First-principles data

Calculations on gaseous GaMe3(thf) (name: trimethyl(tetrahydrofuran)gallium) with G0W0@ωB97X-D3(BJ)//ωB97X-D3(BJ) (remark: not checked against measurements) yield an EB of occupied level 14 (numbered from the HOMO, degenerate levels grouped) of 21.0 eV, an EB of occupied level 15 (numbered from the HOMO, degenerate levels grouped) of 21.4 eV, an EB of occupied level 16 (numbered from the HOMO, degenerate levels grouped) of 24.3 eV, an EB of occupied level 17 (numbered from the HOMO, degenerate levels grouped) of 24.5 eV, an EB of occupied level 18 (numbered from the HOMO, degenerate levels grouped) of 25.7 eV and an EB of occupied level 19 (numbered from the HOMO, degenerate levels grouped) of 32.7 eV.